DFT results

[HSE06 hybrid DFT] V_O + F near the interface of a-HfO2 on a-SiO2 (model 2), 0.3 Å into the amorphous HfO2 from interface 1 (remark: one site in one model; a lower structure may be missing; not checked against measurements): passivation reaction energy (negative if exothermic) exchanging atoms with F2 molecules (Fermi level at mid-gap of amorphous HfO2) = -4.37 eV, passivation reaction energy (negative if exothermic) from HF, releasing 1/2 H2 (Fermi level at mid-gap of amorphous HfO2) = -1.47 eV
[HISS] an O vacancy with added 2 F near the interface of amorphous HfO2 on monolayer WS2, 1.1 Å into the amorphous HfO2 from interface 1 (remark: one site in one model; the defect moves or rebonds away from this site; a lower structure may be missing; not checked against measurements): passivation reaction energy (negative if exothermic) exchanging atoms with F2 molecules (Fermi level at mid-gap of monolayer WS2) = -7.10 eV, passivation reaction energy (negative if exothermic) from 2 HF, releasing H2 (Fermi level at mid-gap of monolayer WS2) = -1.02 eV
[HISS] V_O–F complex near the Si(001)/Si4O5N2 interface, 0.6 Å into the amorphous Si4O5N2 from interface 1 (remark: one site in one model; not checked against measurements): passivation reaction energy (negative if exothermic) exchanging atoms with F2 molecules (Fermi level at mid-gap of Si) = -5.34 eV, passivation reaction energy (negative if exothermic) from HF, releasing 1/2 H2 (Fermi level at mid-gap of Si) = -2.30 eV
[r2SCAN meta-GGA] C substituting for O together with added F near the amorphous SiO2/amorphous InGaZnO4 interface (structural model 2), 6.6 Å into the amorphous InGaZnO4 from interface 1 (remark: one site in one model; includes a wider rearrangement of the stack; an unsure charge correction; not checked against measurements): passivation reaction energy (negative if exothermic) exchanging atoms with F2 molecules (Fermi level at mid-gap of amorphous InGaZnO4) = -2.13 eV, passivation reaction energy (negative if exothermic) from HF, releasing 1/2 H2 (Fermi level at mid-gap of amorphous InGaZnO4) = 0.68 eV
[r2SCAN meta-GGA] a C dangling bond (backed by three Si) with added F near the interface of SiO2 on the polar faces of 4H-SiC (model 3), 0.9 Å into the 4H-SiC from interface 2, the C face, (000-1), of 4H-SiC against SiO2 (remark: one site in one model; the site was built around H, so may be tight; a lower structure may be missing; not checked against measurements): passivation reaction energy (negative if exothermic) exchanging atoms with F2 molecules (Fermi level at mid-gap of 4H-SiC) = -2.58 eV, passivation reaction energy (negative if exothermic) from HF, releasing 1/2 H2 (Fermi level at mid-gap of 4H-SiC) = 0.23 eV
[r2SCAN meta-GGA] V_N–F complex near the Si3N4/polar Al0.25Ga0.75N interface, 1.4 Å into the Al0.25Ga0.75N from interface 1, the metal face, (0001), of Al0.25Ga0.75N against Si3N4 (remark: one site in one model; not checked against measurements): passivation reaction energy (negative if exothermic) exchanging atoms with F2 molecules (Fermi level at mid-gap of Al0.25Ga0.75N) = -4.15 eV, passivation reaction energy (negative if exothermic) from HF, releasing 1/2 H2 (Fermi level at mid-gap of Al0.25Ga0.75N) = -1.33 eV
[HSE06 hybrid DFT] Si dangling bond (backed by two Si and one Ge) with added F near the interface of SiO2 on Si0.5Ge0.5(001) strained to Si, 0.8 Å into the Si0.5Ge0.5 from interface 2 (remark: one site in one model; the site was built around H, so may be tight; a lower structure may be missing; not checked against measurements): passivation reaction energy (negative if exothermic) exchanging atoms with F2 molecules (Fermi level at mid-gap of Si0.5Ge0.5) = -4.73 eV, passivation reaction energy (negative if exothermic) from HF, releasing 1/2 H2 (Fermi level at mid-gap of Si0.5Ge0.5) = -1.82 eV
[HSE06 hybrid DFT] an O vacancy with added F near the interface of orthorhombic Hf0.5Zr0.5O2(100) on amorphous SiO2, 5.9 Å into the orthorhombic Hf0.5Zr0.5O2 from interface 1 (remark: one site in one model; not checked against measurements): passivation reaction energy (negative if exothermic) exchanging atoms with F2 molecules (Fermi level at mid-gap of orthorhombic Hf0.5Zr0.5O2) = -5.28 eV, passivation reaction energy (negative if exothermic) from HF, releasing 1/2 H2 (Fermi level at mid-gap of orthorhombic Hf0.5Zr0.5O2) = -2.37 eV
[HISS] O-vacancy–2F complex near the interface of an orthorhombic Hf0.5Zr0.5O2(100) layer on amorphous Al2O3, 0.7 Å into the amorphous Al2O3 from interface 1 (remark: one site in one model; a lower structure may be missing; not checked against measurements): passivation reaction energy (negative if exothermic) exchanging atoms with F2 molecules (Fermi level at mid-gap of orthorhombic Hf0.5Zr0.5O2) = -7.20 eV, passivation reaction energy (negative if exothermic) from 2 HF, releasing H2 (Fermi level at mid-gap of orthorhombic Hf0.5Zr0.5O2) = -1.12 eV
[r2SCAN meta-GGA] nitrogen dangling bond (two silicon neighbors) with added fluorine close to the interface between Si2N2O and (001) silicon, 3.2 Å into the amorphous Si2N2O from interface 2 (remark: one site in one model; the site was built around H, so may be tight; a lower structure may be missing; not checked against measurements): passivation reaction energy (negative if exothermic) exchanging atoms with F2 molecules (Fermi level at mid-gap of Si) = -1.40 eV, passivation reaction energy (negative if exothermic) from HF, releasing 1/2 H2 (Fermi level at mid-gap of Si) = 1.41 eV
[r2SCAN meta-GGA] a Si dangling bond (backed by three Si) with added F near the interface of SiO2 on Si0.75Ge0.25(001) strained to Si, 0.8 Å into the Si0.75Ge0.25 from interface 2 (remark: one site in one model; the site was built around H, so may be tight; a lower structure may be missing; not checked against measurements): passivation reaction energy (negative if exothermic) exchanging atoms with F2 molecules (Fermi level at mid-gap of Si0.75Ge0.25) = -4.80 eV, passivation reaction energy (negative if exothermic) from HF, releasing 1/2 H2 (Fermi level at mid-gap of Si0.75Ge0.25) = -1.98 eV